* Cu [Fm-3m], Zn-C pair (Zn on Cu's site and interstitial C), 108-site supercell, 3.14 Å apart, sharing 3 host neighbours, C beside 6 Cu: r²SCAN shortest C-Cu distance 1.90 Å